* Pt3Pd3Mg2 (space group Pmmm, #47): DFT (r2SCAN) elastic constant (C11) 220 GPa, elastic constant (C12) 141 GPa, elastic constant (C13) 159 GPa, elastic constant (C22) 212 GPa, elastic constant (C23) 150 GPa, elastic constant (C33) 221 GPa
* Ga2Ca3P4 (space group Pnnm, #58): DFT (r2SCAN) elastic constant (C44) 56.6 GPa, elastic constant (C55) 45.0 GPa, elastic constant (C66) 33.4 GPa
* InBi2Ba3O9 (space group P-3m1, #164): DFT (r2SCAN) elastic constant (C11) 225 GPa, elastic constant (C12) 77.1 GPa, elastic constant (C13) 83.6 GPa, elastic constant (C33) 220 GPa, elastic constant (C44) 79.9 GPa, elastic constant (C14) -8.4 GPa
* Ga2AuCa2 (space group C2/m, #12): DFT (r2SCAN) elastic constant (C46) 4.8 GPa
* Mg2MnNbN4 (space group P2/m): DFT (r2SCAN) elastic constant (C11) 433 GPa, elastic constant (C12) 82.2 GPa, elastic constant (C13) 87.3 GPa, elastic constant (C22) 365 GPa, elastic constant (C23) 67.1 GPa, elastic constant (C33) 400 GPa
* Sn4PdP2 (space group P2/m, #10): r²SCAN+rVV10 elastic constant (C11) 130 GPa, elastic constant (C12) 36.7 GPa, elastic constant (C13) 43.7 GPa, elastic constant (C22) 105 GPa, elastic constant (C23) 62.9 GPa, elastic constant (C33) 116 GPa
* Ge2SiAs3 (space group C2/m, #12): r²SCAN+rVV10 elastic constant (C46) 16.4 GPa
* Er(ClO4)3·H2O (space group P-1): DFT (r2SCAN) elastic constant (C45) -4.3 GPa, elastic constant (C46) -1.5 GPa, elastic constant (C56) 0.5 GPa
* In2Zn2Ti3 (space group Cmmm, #65): DFT (r2SCAN) elastic constant (C11) 183 GPa, elastic constant (C12) 60.1 GPa, elastic constant (C13) 63.1 GPa, elastic constant (C22) 201 GPa, elastic constant (C23) 57.7 GPa, elastic constant (C33) 182 GPa
* SnAu5Mg6 (space group Immm, #71): DFT (r2SCAN) elastic constant (C44) 49.5 GPa, elastic constant (C55) 12.7 GPa, elastic constant (C66) 50.2 GPa
* Na5C3N6 (space group Im-3m, #229): DFT (r2SCAN) elastic constant (C11) 95.2 GPa, elastic constant (C12) 26.3 GPa, elastic constant (C44) 18.3 GPa
* Zr3PtC (space group Cmcm): DFT (r2SCAN) elastic constant (C11) 284 GPa, elastic constant (C12) 125 GPa, elastic constant (C13) 99.9 GPa, elastic constant (C22) 240 GPa, elastic constant (C23) 112 GPa, elastic constant (C33) 285 GPa
* Al2BaSi2O8 (space group P21/c, #14): DFT (r2SCAN) elastic constant (C11) 128 GPa, elastic constant (C12) 52.9 GPa, elastic constant (C13) 56.2 GPa, elastic constant (C22) 144 GPa, elastic constant (C23) 47.3 GPa, elastic constant (C33) 88.6 GPa
* Sn2GaInSr3 (space group Imm2, #44): DFT (r2SCAN) elastic constant (C44) 17.2 GPa, elastic constant (C55) 26.0 GPa, elastic constant (C66) 30.1 GPa
* Hf3ScN (space group Pmn21, #31): DFT (r2SCAN) elastic constant (C11) 262 GPa, elastic constant (C12) 54.9 GPa, elastic constant (C13) 76.7 GPa, elastic constant (C22) 202 GPa, elastic constant (C23) 62.5 GPa, elastic constant (C33) 239 GPa
* AgSiBO4 (space group I-4, #82): DFT (r2SCAN) elastic constant (C16) -2.5 GPa
* Ag3PO4 (space group Pmn21, #31): DFT (r2SCAN) elastic constant (C44) 5.2 GPa, elastic constant (C55) 5.7 GPa, elastic constant (C66) 2.6 GPa
* CoGeS (space group P21, #4): DFT (r2SCAN) elastic constant (C11) 286 GPa, elastic constant (C12) 58.9 GPa, elastic constant (C13) 68.3 GPa, elastic constant (C22) 320 GPa, elastic constant (C23) 50.8 GPa, elastic constant (C33) 283 GPa
* GdK2F5 (space group Pnma, #62): DFT (r2SCAN) elastic constant (C11) 58.7 GPa, elastic constant (C12) 26.3 GPa, elastic constant (C13) 19.7 GPa, elastic constant (C22) 94.7 GPa, elastic constant (C23) 33.3 GPa, elastic constant (C33) 58.9 GPa
* Hg4Te3S (space group R3m, #160): r²SCAN+rVV10 elastic constant (C11) 66.9 GPa, elastic constant (C12) 36.2 GPa, elastic constant (C13) 33.1 GPa, elastic constant (C33) 73.0 GPa, elastic constant (C44) 10.4 GPa, elastic constant (C14) 6.4 GPa
* CaTa6C3S6 (space group C2/m): DFT (r2SCAN) elastic constant (C46) 1.4 GPa
* SrTeSe3 (space group Pnma): r²SCAN+rVV10 elastic constant (C44) 27.2 GPa, elastic constant (C55) 29.4 GPa, elastic constant (C66) 37.7 GPa
* Au2BaAsSe4 (space group I222, #23): r²SCAN+rVV10 elastic constant (C44) 0.7 GPa, elastic constant (C55) 10.4 GPa, elastic constant (C66) 14.2 GPa
* Ga5Cu6Mg2 (space group Pm-3, #200): DFT (r2SCAN) elastic constant (C11) 183 GPa, elastic constant (C12) 70.8 GPa, elastic constant (C44) 52.0 GPa